Computed values

[PBE0-D3(BJ)/SMD//B3LYP-D4] the aqueous reaction Br2 + Ge(OH)2(SiH3)2 → GeBr(OH)2(SiH3) + SiH3Br, undissociated molecules at 1 mol/L in pure water, no explicit solvent (remark: checked against only a few measurements): change in Gibbs energy on reaction at 25 °C = -265.5 kJ/mol
[r2SCAN] heavily zinc-doped GaN (P63mc, 2.78% of the gallium replaced, 1.2×10²¹ dopant atoms/cm³), periodic array of neutral dopants, at the undoped r2SCAN lattice, site symmetry 3m (remark: not checked against measurements): ⟨dNN⟩ around Zn = 2.008 Å, smallest interatomic separation between Zn and its nearest neighbors (NN) = 2.000 Å, longest Zn nearest-neighbor bond length = 2.011 Å, off-centre displacement of zinc = 0.02 Å, average distance from the original host atom to its nearest neighbors before substitution = 1.948 Å